gaseous ZrCl4(AsH3) (name: (arsine)tetrachlorozirconium) was studied in binary-encounter-Bethe (BEB) theory on G0W0 levels//ωB97X-D3(BJ) (remark: not checked against measurements), where its total electron-impact ionization cross section at 12 eV equals 0.332 Å², its total electron-impact ionization cross section at 15 eV equals 3.51 Å², its total electron-impact ionization cross section at 20 eV equals 9.52 Å², its total electron-impact ionization cross section at 30 eV equals 17.0 Å², its total electron-impact ionization cross section at 50 eV equals 22.4 Å² and its total electron-impact ionization cross section at 70 eV equals 23.1 Å².
a 6-atom Nb cluster on the hydroxylated m-HfO₂ (1̄11) surface, with terminal and bridging OH coverages of 2.3 and 2.3 nm⁻² (unreacted with the surface) was studied in r2SCAN+rVV10 (remark: this method missed its lab check; rests on an intact structure that is metastable against reacting with the surface; the program warned about an electronic state; the flat form isn't level), where its energy of the non-flat (heaped or upright) geometry referenced to the flat-lying geometry equals -1.19 eV.
The Au_{In} defect in bixbyite In₂O₃ (charge +1, spin 1/2, on the In site with 6 O at a mean 2.18 Å, about Ci symmetry, nucleus: In with 6 O at 2.12 to 2.28 Å, 3.38 Å from the atom with the most spin, mean of 2 alike) was studied in HSE06 (remark: this charge is never the stable one), where its e²Qq/h of ¹¹⁵In equals 180 MHz, its EFG asymmetry parameter η equals 0.56, its atomic spin population (Voronoi partitioning) equals -0.002 electrons, its local s-channel spin population (PAW-sphere projection) equals -0.002 electrons and its PAW-sphere p spin population of the atom equals -0.001 electrons.
An O atom (neighbours Ga at 1.84 Å (which has 4 O), Ga at 1.88 Å (4 O), Ga at 2.00 Å (6 O)) in amorphous In-Ga oxide (In:Ga = 1:2) (defect-free, quenched sample 8) was studied in LAK ΔSCF on r2SCAN geometries (remark: not checked against measurements; a learned potential made the glass), where its oxygen 1s core-level binding energy minus its mean value in the film without defects equals 0.39 eV.